At the DFT-HSE06 level, the point defect Mg_Al in rhombohedral LaAlO3 in R-3c (charge-state-specific ground-state geometry) (remark: not checked against measurements) shows a transition level above valence band (+1/0) of 0.22 eV.
At the rev-vdW-DF2 level, single Bi adatom on a freestanding 1T-SnSe2 monolayer (remark: a shallow level, mostly set by the cell's size; depends on the cell's size; such values missed their lab check) shows a transition level above valence band (+1/0) of 0.40 eV, a transition level below conduction band (+1/0) of 0.31 eV and a transition level relative to the vacuum level (+1/0) of -5.77 eV.
According to r²SCAN+rVV10 with HSE06 band edges + a hydrogenic model with r²SCAN's band mass, interstitial F in zinc-blende InAs in F-43m (remark: a lower state may be missing; spin-orbit coupling matters here, and is left out; this method missed its lab check) has a transition level above valence band (0/-1) of 0.02 eV and a transition level below conduction band (0/-1) of 0.40 eV.
According to DFT-r2SCAN, N on O's site in amorphous In-Ga-Zn oxide (In:Ga:Zn = 2:2:1) (at an O site originally bonded to Ga at 1.89 Å, In at 2.08 Å, In at 2.09 Å) (remark: a learned potential made the glass; not checked against measurements, and a related check on crystals missed; one site in one model) has a transition level above valence band (+1/-1) of 1.09 eV.